- SrNiTeO6 [P312], (2-1-12) surface plane: band alignment in G0W0 (on r2SCAN's bands) ionisation energy by G0W0 7.34 eV, electron affinity by G0W0 4.30 eV